Simulation summary

gaseous PtO, name: platinum monoxide | ωB97M-V//ωB97X-D3(BJ) (remark: not checked against measurements; includes a large, rough spin-orbit shift) | vertical electron affinity: 2.09 eV | adiabatic EA: 2.10 eV | VDE of the anion: 2.17 eV
gaseous IrOI2, name: diiodooxoiridium | B2GP-PLYP-D3(BJ)//ωB97X-D3(BJ) (remark: not checked against measurements; probably a little low, as the bonds to iodine come out too short) | vertical electron affinity: 2.34 eV